DFT results

With LDA+U, we obtain for VO3 (P6322) (remark: doubtful) a V/N of 11.1 Å3/atom.

With PET-OMat-S (machine-learned potential), we obtain for Ba$_2$IrO$_4$ (I4/mmm) (shear strain of +3.6% between the [100] and [001] directions) a lowest optical-branch frequency at the BZ center (negative for an imaginary mode) of 88.44 1/cm.

With r2SCAN, we obtain for chalcopyrite beryllium silicon nitride (I$\bar{4}$2d) (remark: without LO-TO splitting) a top zone-centre optical mode of 903 1/cm.

With LDA, we obtain for vanadium(IV) selenide (R3m) (at 3 gigapascals) a theoretical band gap of 0.00 eV.

Calculations on La2TaNb3Ru4 (C222) with PBEsol yield a lowest optical-branch frequency at the BZ center (negative for an imaginary mode) of 69.79 1/cm.

Calculations on AgCuIn$_2$S$_2$Se$_2$ (P1) with MACE-MPA-0 (machine-learned potential) yield a Hill shear modulus of 15.41 GPa, an isotropic Young's modulus in the Voigt–Reuss–Hill (VRH) scheme of 41.96 GPa, a max. Γ phonon freq. (computed cell) of 284.1 1/cm, an energy of mixing ΔE$_{mix}$ (reference states: AgCuIn$_2$Se$_4$ and AgCuIn$_2$S$_4$, both in space group I$\bar{4}$) of 2.736 meV/atom, a Voigt-Reuss-Hill Poisson ratio ν$_{VRH}$ of 0.361 and an aggregate compressional wave velocity V$_P$ of 3.725 km/s.

With r²SCAN+D3(BJ)-ATM, we obtain for SrCaY2Au4Zn4 (C2/m) (+2.4% (001) biaxial strain) a strain energy E$_s$ of 8.021 meV/atom and an average in-plane stress (tensile positive) of 2.367 GPa.

Calculations on GaRhTi (P6$_3$/mmc) with HSE06 yield a density of electronic states g(E) within roughly 0.2 eV on either side of the Fermi level of 0.449 states/eV per atom.

With BEEF-vdW, we obtain for V$_2$ZnZr$_3$ (P4/mmm) (lattice fixed to that of Zr$_3$Ti$_2$Zn) (remark: without LO-TO splitting) a top zone-centre optical mode of 233 1/cm.

With TASK, we obtain for anti-ReO3 tricopper nitride ((001)-plane biaxial strain: +2.25%, cell clamped out of plane) a theoretical lowest direct bandgap of 1.070 eV. As measured, Cu3N (Pm-3m) has a smallest direct gap of 1.77 eV (direct Tauc gap, N-rich film sputtered in N2+Ar at 3.5 Pa, surface oxidised, transmission).

Calculations on Al$_3$CuNiPdY$_3$ (P$\bar{6}$) with MS0 yield a density of electronic states g(E) within roughly 0.2 eV on either side of the Fermi level of 0.718 states/eV per atom.

With PBEsol, we obtain for monoclinic copper germanium sulphide (Cc) (+1.6% axial strain along [001] at fixed cross-section) (remark: without LO-TO splitting) a top zone-centre optical mode of 381 1/cm.

Calculations on spinel CdIn2O4 (Fd-3m) (+1% uniaxial strain along [001]) with r2SCAN yield a strain energy E$_s$ of 0.377 meV/atom and a uniaxial stress (tension positive) of 0.882 GPa.

With PBEsol, we obtain for cubic boron monoarsenide (F$\bar{4}$3m) (-1% (110) biaxial strain) a theoretical band gap of 0.94 eV. Measurements on unstrained BAs (F-43m) find a band gap of 1.8 eV (approximate value).

Calculations on BaCuSb (P-6m2) with PET-OMAD-S (machine-learned potential) (remark: without LO-TO splitting) yield a top zone-centre optical mode of 174 1/cm.

With LC-ωPBE, we obtain for Cd2HfSnO6 (R3) (+3% biaxial strain in the (0001) plane) a theoretical lowest direct bandgap of 8.731 eV.